Computed values

* millerite (NiS) (space group R3m): LDA density of states N(E) averaged over approximately EF ± 0.2 eV 0.452 states/eV per atom
* cubic PdFe4Nb (space group F-43m): HISS density of states N(E) averaged over approximately EF ± 0.2 eV 0.484 states/eV per atom, spin polarisation in the vicinity of the Fermi level -23.25 %, highest spin moment of any atom 3.074 μ_B
* cubic Ru3ScC (space group Pm-3m): SOGGA density of states N(E) averaged over approximately EF ± 0.2 eV 0.728 states/eV per atom
* tetragonal IrCoLaGe2 (space group I-4m2): r²SCAN density of states N(E) averaged over approximately EF ± 0.2 eV 0.428 states/eV per atom, ħω_p (directional average) 3.876 eV, ħω_p,ab 2.888 eV, Drude plasma energy ħω_p along the c axis 5.328 eV, orientation-averaged ρλ product 18.21 10⁻¹⁶ Ω m², basal-plane ρλ 30.39 10⁻¹⁶ Ω m²
* tetragonal AuNbTi (space group P4/nmm), +1.6% uniaxial strain along [100]: LDA density of states N(E) averaged over approximately EF ± 0.2 eV 0.924 states/eV per atom
* monoclinic V2CuTe4 (space group C2/m): HSE12 density of states N(E) averaged over approximately EF ± 0.2 eV 0.229 states/eV per atom, spin polarisation in the vicinity of the Fermi level 9.28 %, highest spin moment of any atom 2.105 μ_B
* TiNi4Cu (space group F-43m), on the lattice of ScNi4Cu: revTPSS (remark: doubtful) density of states N(E) averaged over approximately EF ± 0.2 eV 0.658 states/eV per atom
* hexagonal IrB (space group P6_3/mmc): WC density of states N(E) averaged over approximately EF ± 0.2 eV 0.146 states/eV per atom
* tetragonal AgSc2Si2 (space group P4/mbm): LDA density of states N(E) averaged over approximately EF ± 0.2 eV 0.505 states/eV per atom
* hexagonal AlZr4AsN2 (space group P-6m2), on the lattice of Ti4AlAsN2: SCAN density of states N(E) averaged over approximately EF ± 0.2 eV 0.294 states/eV per atom
* VFeSb (space group P63/mmc), -1.5% uniaxial strain along [1-100]: HSE06 density of states N(E) averaged over approximately EF ± 0.2 eV 0.423 states/eV per atom
* tetragonal ZnCoBa2N (space group P4/mmm): r²SCAN density of states N(E) averaged over approximately EF ± 0.2 eV 0.528 states/eV per atom, Hill shear modulus 29.32 GPa, Young's modulus E in the Hill approximation 75.20 GPa, elastic constant C11 97.07 GPa, elastic constant C12 23.05 GPa, elastic constant C13 20.35 GPa
* Cd2Y (space group Fd-3m): HISS+SOC density of states N(E) averaged over approximately EF ± 0.2 eV 0.548 states/eV per atom
* monoclinic ordered Zr0.25Ti0.75Si (space group Cm): HSE06 density of states N(E) averaged over approximately EF ± 0.2 eV 0.241 states/eV per atom
* LaRhAl5 (space group P4/mmm): r²SCAN density of states N(E) averaged over approximately EF ± 0.2 eV 0.236 states/eV per atom
* hexagonal Hf4N2AsTe (space group P-6m2), on the lattice of Hf4C2AsTe: r²SCAN density of states N(E) averaged over approximately EF ± 0.2 eV 0.402 states/eV per atom
* orthorhombic RhV (space group Cmmm): LDA density of states N(E) averaged over approximately EF ± 0.2 eV 0.811 states/eV per atom, average Fermi velocity 2.820 10⁵ m/s
* rhombohedral W3Fe5 (space group R32): r²SCAN density of states N(E) averaged over approximately EF ± 0.2 eV 0.527 states/eV per atom, spin polarisation in the vicinity of the Fermi level 25.26 %, highest spin moment of any atom 2.404 μ_B
* BaPdAs2 (space group Cmcm): HSE06 density of states N(E) averaged over approximately EF ± 0.2 eV 0.267 states/eV per atom
* orthorhombic Hf2Ti2CN3 (space group Imm2): r²SCAN density of states N(E) averaged over approximately EF ± 0.2 eV 0.317 states/eV per atom
* Ta2Se3 (space group P21/m), -3% biaxial strain in the (010) plane: WC density of states N(E) averaged over approximately EF ± 0.2 eV 0.418 states/eV per atom
* rhombohedral Sn2Ge5Pb (space group R3m): MS-B86bl density of states N(E) averaged over approximately EF ± 0.2 eV 0.133 states/eV per atom
* tetragonal Pd5Ti3 (space group P4/mmm), +1.6% biaxial strain in the (110) plane: r²SCAN density of states N(E) averaged over approximately EF ± 0.2 eV 0.656 states/eV per atom, E(ε) − E(0) 7.215 meV per atom, mean biaxial stress (tension positive) 4.517 GPa
* A15 PtV3 (space group Pm-3n): SCAN density of states N(E) averaged over approximately EF ± 0.2 eV 1.326 states/eV per atom
* hexagonal PdPt4La (space group P-6m2): r2SCAN+SOC density of states N(E) averaged over approximately EF ± 0.2 eV 0.682 states/eV per atom
* cubic AgPdSrBa (space group F-43m): WC density of states N(E) averaged over approximately EF ± 0.2 eV 0.534 states/eV per atom, average Fermi velocity 5.664 10⁵ m/s
* TiNiGa (space group P-62m), +1% biaxial strain in the (10-10) plane, other dimensions held: HSE06 density of states N(E) averaged over approximately EF ± 0.2 eV 0.329 states/eV per atom, E(ε) − E(0) 2.921 meV per atom, mean biaxial stress (tension positive) 3.463 GPa
* Ca2Mn2Ge2C (space group C2/m): LDA density of states N(E) averaged over approximately EF ± 0.2 eV 0.756 states/eV per atom, spin polarisation in the vicinity of the Fermi level -41.06 %, highest spin moment of any atom 1.260 μ_B
* WCu2 (space group I4/mmm), on the lattice of TaCu2: HSE06 density of states N(E) averaged over approximately EF ± 0.2 eV 0.436 states/eV per atom, average Fermi velocity 6.234 10⁵ m/s
* Ti3NbN2 (space group Imm2): GGA-PBEsol (remark: doubtful: the average over energy may be far from the value at the Fermi level itself, and can even change the other way) density of states N(E) averaged over approximately EF ± 0.2 eV 0.534 states/eV per atom
* cubic Ag3AsSe4 (space group P-43m), -2.4% biaxial strain in the (111) plane: GGA-PBEsol density of states N(E) averaged over approximately EF ± 0.2 eV 0.470 states/eV per atom, E(ε) − E(0) 6.412 meV per atom, mean biaxial stress (tension positive) -1.655 GPa
* delta-WN, +5.4% shear strain between [1-100] and [11-20]: GGA-PBEsol density of states N(E) averaged over approximately EF ± 0.2 eV 0.512 states/eV per atom, average Fermi velocity 7.066 10⁵ m/s, E(ε) − E(0) 23.02 meV per atom, shearing stress (τ) 13.10 GPa